DFT results

## trigonal Cs$_3$Hg$_2$CdF$_9$ (#164)
r²SCAN results
nearest-neighbour bond length d(Cd–F): 2.22 Å
nearest-neighbour bond length d(Hg–F): 2.30 Å
nearest-neighbour bond length d(Cs–F): 3.20 Å

## tetragonal Ti$_4$CrSb$_2$ (#140)
r²SCAN results
Cr–Cr nearest-neighbor distance: 2.51 Å
nearest-neighbour bond length d(Ti–Cr): 2.54 Å
nearest-neighbour bond length d(Ti–Sb): 2.83 Å